| crystal | space group | case | functional | remark | result |
|---|---|---|---|---|---|
| GaN | P63mc | Ga vacancy at the threading mixed (a+c) dislocation, Burgers vector 1/3⟨11-23⟩, line along [0001], glide plane (1-100), lowest core structure found, one defect per 10.4 Å of line | r²SCAN | a neighbour fills the vacancy at the core or in the bulk | core-centre distance of the minimum-energy site, charge +1 5.5 Å |
| one Hf atom filling a single Ta vacancy 0.8 Å beneath the Si-terminated (10-12) facet of TaSi$_{2}$ | - | - | RPBE on rescaled rev-vdW-DF2 geometries | the same calculation in rev-vdW-DF2 missed its lab check on pure metals | E$_{f}$(Hf_Ta) with respect to solid Hf and Ta -0.19 eV; energy of the impurity at this site relative to the same kind of site 4.2 Å deep (negative means more stable here) -0.26 eV |
| interstitially dissolved O at the 61.9° Σ17 asymmetric boundary between (1 -5 5) and (-7 -1 1) grain faces in bcc Mo | - | site ranked 1 of 60 by stability with a machine-learned interatomic potential (1 = most stable), 0.71 solute atoms/nm² | r²SCAN | the solute changed the boundary's structure | d$_{min}$(O-Mo) 2.03 Å; Bader charge on the oxygen solute -1.24 e; O solute Voronoi volume 11.4 Å^3 |
| slab model of the orthorhombic Pca21 HfO$_{2}$ (111) surface (free-standing, 5 cation layers) | - | polar axis [001], (1×2) surface cell of 90 Å² with 3 × (OH⁻ adsorbed on the P+ surface, H⁺ on the P− surface) | r2SCAN+rVV10 | not checked against measurements; includes the effect of the field from its faces' net charge | surface excess energy per unit area relative to the parent crystal and gaseous H$_{2}$O at 0 K, averaged over both sides 1.173 J m-2; E$_{form}$ from bulk monoclinic P21/c and free molecular H$_{2}$O at 0 K 373.5 meV per cation; H$_{2}$O adsorption energy per pair of charges placed on the faces, relative to the clean slab (negative if exothermic) -2.207 eV |
| RhAl (CsCl prototype), Σ3 (112)[1-10] symmetric tilt grain boundary, Ru on Al site | - | on the Al site under the strongest compression, 1 solute/0.87 nm² | r²SCAN | not checked against measurements; a lower, rearranged form isn't counted | impurity segregation energy with respect to a substitutional lattice site in bulk RhAl (negative if bound) -0.16 eV |
| wurtzite-type AlN with calcium substituted on 8.33% and silicon on 8.33% of the cation sites | - | (0001) film, 0% biaxial strain, Al$_{40}$Ca$_{4}$Si$_{4}$N$_{48}$ SQS cell, homogeneous polarization switching via the h-BN-like structure | r2SCAN+rVV10 | this method missed its lab check; real films switch at far lower fields | intrinsic coercive field from the maximum slope of the switching path, forward 41.1 MV/cm; theoretical intrinsic coercivity from the steepest slope of the polarization-reversal path, backward 41.8 MV/cm |
| N replacing one Se atom in isolated 1L puckered SnSe | - | - | HSE06 | such sites, shapes and spins missed their lab check | total spin moment, charge state +1 0.0 μ_B; shortest N–Sn bond length, charge state +1 2.16 Å; Bader (QTAIM) charge of the N atom, q = +1 -1.62 e; total spin moment, charge state 0 1 μ_B; shortest N–Sn bond length, charge state 0 2.05 Å; Bader (QTAIM) charge of the N atom, q = 0 -1.55 e |
| Co-doped (11-21)[1-100] symmetric tilt grain boundary in hcp Ru | - | substitutional at Ru site, 2.39 solute atoms/nm² | r²SCAN | - | d$_{min}$(Co-Ru) 2.50 Å; Bader charge on the cobalt solute 0.26 e; increase in normal expansion over the pure, solute-free grain boundary -0.04 Å |
| Ti(HBr)N adsorbed on the N/Ti termination of TiN(100) | - | - | rev-vdW-DF2 | some starts fell apart, so it may be short-lived | adsorbate net charge from Bader charge analysis -0.17 e; adsorbate-induced work function change, one adsorbate per 1.07 nm² 0.13 eV; upper end of the adsorbate's harmonic vibrational spectrum 1785 cm-1 |
| amorphous InGaZnO$_{4}$ quenched at 3 K/ps | - | Zn atom (bonded to 4 O; to 5 O without the defect; 3.33 Å from the defect) at interstitial H (charge +1; as a hydroxyl; nearest metals Ga at 2.3 Å, Ga at 2.7 Å, In at 2.8 Å, Zn at 2.9 Å and In at 3.0 Å) | LAK on r2SCAN geometries | such values missed their lab check; a learned potential made the glass; includes a lasting rearrangement of the glass | C_Q(⁶⁷Zn) 24.1 MHz |
| beta-Si3N4 | P63/m | C on Si's site next to P on Si's site, charge +1 | r²SCAN | - | net Bader charge of one nitrogen atom located 1.2 Å from the centre of the defect -2.13 e; net Bader charge of one nitrogen atom located 1.8 Å from the centre of the defect -1.85 e; average Bader charge of 2 N atoms 2.5 Å from the defect center (lower-valued of 2 types at that distance) -2.24 e; average Bader charge of 2 N atoms 2.5 Å from the defect center (higher-valued of 2 types at that distance) -1.81 e; Si Bader charge averaged over 2 atoms located 3.0 Å from the center of the defect 3.08 e; Si Bader charge averaged over 2 atoms located 3.1 Å from the center of the defect 3.07 e |
| borophosphosilicate glass with three B and two P to 14 Si (modelled as Si28B6P4O75) | - | one Xe atom, at one cell's bottleneck, in a ring of 5 Si, 2 P and 7 O atoms, centred 0.87 Å from the nearest atom of the undisturbed glass, closest contact Xe to O 2.87 Å | r2SCAN+rVV10 | the glass is a bond-switching model; bonds of the glass change; counted from a lower form of the glass | hop distance over the barrier 8.7 Å; max net atomic shift over the hop (glass atoms only) 0.3 Å; hopping barrier for that one jump from its shallower minimum, using coarser settings 1.86 eV; E$_{TS}$ − E(deeper site) for that single hop at coarser settings 2.09 eV |